First-principles data

compound; space group; case; functional; remark; result
ZrNiSi; P63mc; -; HSE06; doubtful: it includes the strain energy of another functional's geometry; formation energy -0.94 eV atom⁻¹
Sc₃AsTe₃; P2₁/m, monoclinic; (010) facet, 7.9 Å film; r²SCAN; -; "average nearest-neighbor distance 2.722 Å; separation of the film's two opposite outermost atomic planes 8.516 Å; minimum atomic pair distance r_min 2.618 Å"
TaMo; P4mm; -; EAM (force field); -; cell volume per atom 16.7 Å^3/atom
LuPt₂Si₂; P4/nmm, tetragonal; V(Pt) (q = 0) center (5-fold site), 30-atom cell; PBEsol; -; D(E) averaged from about 0.4 eV below to about 0.4 eV above EF 0.456 states/eV per atom
Cd₄S₃Te; Cm, monoclinic; (010) facet, 8.5 Å film; BLYP; doubtful: it includes the strain energy of another functional's geometry; surface energy γ 0.17 J/m2
HfTiCu₃; P4/nmm, tetragonal; -; OFR2; -; D(E) averaged from about 0.4 eV below to about 0.4 eV above EF 0.484 states/eV per atom
InGaNAs; Pmc21; -; PET-OMAD-S (machine-learned potential); without LO-TO splitting; top zone-centre optical mode 561 cm^-1
V₇W₂Mo₂; C2/m, monoclinic; (001) facet, 5.7 Å film; PBEsol; -; vacuum work function 3.96 eV
CuMoO₄ (cupric molybdate); Cmcm, orthorhombic; (110) facet, 14.4 Å film; r2SCAN+rVV10; -; maximum local spin moment 0.968 μ_B
GaAl₂N₃; C2/m, monoclinic; Ga(Al) (q = 0) center (site 1 of 2), 48-atom cell, from the pure elements; r2SCAN+D4; doubtful: it includes the strain energy of another functional's geometry; defect formation energy 2.62 eV
NbIr; -; (101) film, about 9 Å thick; HSE06; -; D(E) averaged from about 0.2 eV below to about 0.2 eV above EF 0.648 states/eV per atom
TiSn₃S₃Se₅; Pm, monoclinic; -; rVV10; -; lowest optical-branch frequency at the BZ center (negative for an imaginary mode) 48.48 cm^-1
Y₄Zn₃In; R3̄m, rhombohedral; V(Zn) (q = 0) center (8-fold site), 32-atom cell; r²SCAN; -; D(E) averaged from about 0.4 eV below to about 0.4 eV above EF 0.767 states/eV per atom
MgY₂F₈; C2/m, monoclinic; -; vdW-DF-cx; doubtful: it includes the strain energy of another functional's geometry; formation energy -4.13 eV atom⁻¹
Fe₂Rh₆B; Fm3̄m, cubic; (111) facet, 4.5 Å film; HSE06; -; magnetic moment 1.31 μB per atom
BeZnSe₂; Pmc2₁, orthorhombic; (010) facet, 13.2 Å film; HSE06; -; surface energy γ 0.41 J/m2
Fe₇Ir; I4/mmm, tetragonal; -; PBEsol; -; "stiffness matrix element C13 171.8 GPa; stiffness matrix element C33 307.1 GPa; stiffness matrix element C44 123.4 GPa; maximum local spin moment 2.446 μ_B; Hill-averaged Poisson ratio 0.304; vL (polycrystal) 5.693 km/s"
AlBrI₂; Cm, monoclinic; V(Al) (q = 0) center, 36-atom cell, from the pure elements; r2SCAN+D3(BJ); -; defect formation energy 4.40 eV
Rh3GeBi2; Cmc21; -; r²SCAN; -; formation energy -0.31 eV atom⁻¹
NiAgCu5; R3m; -; r2SCAN+rVV10; -; magnetic moment 0.05 μB per atom
AlAsO4; Cmmm; (100) surface, 6.0 Å film; HSE06; -; ionization energy 9.06 eV
RuNbO₄; P4̄2₁m, tetragonal; -; SCAN+rVV10; doubtful: it includes the strain energy of another functional's geometry; formation energy -2.23 eV atom⁻¹
WTi2VC4; R3m; (11-20) surface, 6.0 Å film; r2SCAN+SOC; doubtful: it includes the strain energy of another functional's geometry; surface energy γ 3.23 J/m2
RhPd₄Ni₄; -; (100) film, about 8 Å thick (on the ordered crystal's own axes), with Co for the outermost Ni; PBEsol; -; vacuum work function 4.61 eV
Ta3WN4; C2; -; MACE-MPA-0 (machine-learned potential); -; "G_VRH 122.0 GPa; polycrystalline Young's modulus (Hill) 324.2 GPa; highest zone-center phonon frequency of the computed cell 432.1 cm^-1; ΔH_mix relative to WN (I41md) and TaN (I41md) -13.68 meV per atom; Hill-averaged Poisson ratio 0.328; vL (polycrystal) 5.600 km/s"
CsI₂Br (cesium diiodobromide); Pnma, orthorhombic; -; TM; -; calculated energy gap 2.24 eV
Y₅Sc₄Rh₄; I4/m, tetragonal; -; PBEsol; -; D(E) averaged from about 0.4 eV below to about 0.4 eV above EF 1.069 states/eV per atom
Ta₇Mo; R3̄m, rhombohedral; Ta(Mo) (q = 0) center, 32-atom cell; r²SCAN; -; D(E) averaged from about 0.4 eV below to about 0.4 eV above EF 1.105 states/eV per atom
Sc₈Ag₄LiMg₂Cu; Imm2, orthorhombic; -; PET-OMat-S (machine-learned potential); -; cell volume per atom 20.5 Å^3/atom
Rb2CdSnCl6; R-3; (10-10) surface, 4.4 Å film; rVV10; -; CBM depth below vacuum 2.92 eV
Hf2Pt9Pd; P4/mmm; neutral Pt vacancy (site 3 of 4), 24-atom cell, from the pure elements; r2SCAN-L; doubtful: it includes the strain energy of another functional's geometry; defect formation energy 1.61 eV
Hg₂Zn₂S₃Se; Cm, monoclinic; (010) facet, 10.0 Å film; Stillinger-Weber (force field); -; surface energy γ 0.83 J/m2